## HfNi8Y3 [No. 160]
r2SCAN results
absorption cross section per unit volume of a small sphere in water from 400 to 700 nm: 15 μm²/μm³
absorption cross section per unit volume of a small sphere in water from 700 to 1350 nm: 3.7 μm²/μm³

## AsCrFe [No. 189]
r2SCAN results
absorption cross section per unit volume of a small sphere in water from 400 to 700 nm: 13 μm²/μm³
absorption cross section per unit volume of a small sphere in water from 700 to 1350 nm: 4.8 μm²/μm³

## As2BaZr [No. 160]
r²SCAN+rVV10 results
absorption cross section per unit volume of a small sphere in water from 400 to 700 nm: 13 μm²/μm³
absorption cross section per unit volume of a small sphere in water from 700 to 1350 nm: 5.4 μm²/μm³

## InTe4Y5 [No. 87]
r²SCAN+rVV10 results
absorption cross section per unit volume of a small sphere in water from 400 to 700 nm: 21 μm²/μm³
absorption cross section per unit volume of a small sphere in water from 700 to 1350 nm: 10 μm²/μm³